Calculated properties

| formula | symmetry | functional | result |
|---|---|---|---|
| C4H2CuN2O2 | C2/c | r2SCAN+rVV10 | electrons per atom (filled shells, Cu 3d) 9.3; band centre from the valence band top (filled shells, Cu 3d) -2.11 eV; electrons per atom (filled shells, C 2p) 2.6; band centre from the valence band top (filled shells, C 2p) -4.96 eV; electrons per atom (filled shells, O 2p) 4.7; band centre from the valence band top (filled shells, O 2p) -3.88 eV |
| α-silver metavanadate | - | DFT (r2SCAN) | electrons per atom (filled shells, Ag 4d) 9.8; band centre from the valence band top (filled shells, Ag 4d) -1.66 eV; electrons per atom (filled shells, V 3d) 3.0; band centre from the valence band top (filled shells, V 3d) -4.28 eV; electrons per atom (filled shells, O 2p) 4.8; band centre from the valence band top (filled shells, O 2p) -3.60 eV |
| Cl$_{6}$MnSr$_{2}$ | #14 | r2SCAN+U+rVV10 | electrons per atom (filled shells, Mn 3d) 5.2; band centre from the valence band top (filled shells, Mn 3d) -2.75 eV; electrons per atom (filled shells, Cl 3p) 5.7; band centre from the valence band top (filled shells, Cl 3p) -2.33 eV |
| BaMg2Cl6 | P-31m | r2SCAN+rVV10 | electrons per atom (filled shells, Ba 5p) 6.0; band centre from the valence band top (filled shells, Ba 5p) -10.38 eV; electrons per atom (filled shells, Cl 3p) 5.8; band centre from the valence band top (filled shells, Cl 3p) -1.12 eV |
| Y3FeC3 | Cmcm | DFT (r2SCAN) | electrons per atom (filled shells, Y 4d) 1.9; electrons per atom (filled shells, Fe 3d) 6.6; band centre from the Fermi level (filled shells, Fe 3d) -3.25 eV; electrons per atom (filled shells, C 2p) 3.3; band centre from the Fermi level (filled shells, C 2p) -2.75 eV |
| NaO$_{6}$PbTi$_{2}$ | #15 | DFT (r2SCAN) | electrons per atom (filled shells, Pb 6s) 1.4; band centre from the Fermi level (filled shells, Pb 6s) -6.70 eV; electrons per atom (filled shells, Pb 6p) 0.9; band centre from the Fermi level (filled shells, Pb 6p) -4.79 eV; electrons per atom (filled shells, Ti 3d) 2.0; band centre from the Fermi level (filled shells, Ti 3d) -4.28 eV |
| HfZrCoRh | F-43m | DFT (r2SCAN) | electrons per atom (filled shells, Rh 4d) 8.2; band centre from the Fermi level (filled shells, Rh 4d) -3.59 eV |
| Cl$_{2}$F$_{4}$Na$_{2}$Pt | #12 | DFT (r2SCAN) | electrons per atom (filled shells, Pt 5d) 7.6; band centre from the valence band top (filled shells, Pt 5d) -3.35 eV; electrons per atom (filled shells, Cl 3p) 5.4; band centre from the valence band top (filled shells, Cl 3p) -1.74 eV; electrons per atom (filled shells, F 2p) 5.6; band centre from the valence band top (filled shells, F 2p) -3.56 eV |
| CaIrZnIn | C2/m | DFT (r2SCAN) | electrons per atom (filled shells, In 5p) 2.4; band centre from the Fermi level (filled shells, In 5p) -3.04 eV |
| Er$_{5}$Pt$_{4}$ | #62 | DFT (r2SCAN) | electrons per atom (filled shells, Er 5d) 2.0; band centre from the Fermi level (filled shells, Er 5d) -2.92 eV; electrons per atom (filled shells, Pt 5d) 9.0; band centre from the Fermi level (filled shells, Pt 5d) -3.77 eV |
| RaSrCu3AmO7 | Pmm2 | r2SCAN+U | electrons per atom (filled shells, Cu 3d) 9.2; band centre from the Fermi level (filled shells, Cu 3d) -4.32 eV; electrons per atom (filled shells, Am 6d) 1.3; band centre from the Fermi level (filled shells, Am 6d) -4.49 eV; electrons per atom (filled shells, Am 5f) 6.0; band centre from the Fermi level (filled shells, Am 5f) -1.22 eV |
| IrMg$_{2}$Ni | #225 | DFT (r2SCAN) | electrons per atom (filled shells, Ni 3d) 9.0; band centre from the Fermi level (filled shells, Ni 3d) -1.34 eV; electrons per atom (filled shells, Ir 5d) 8.7; band centre from the Fermi level (filled shells, Ir 5d) -2.13 eV |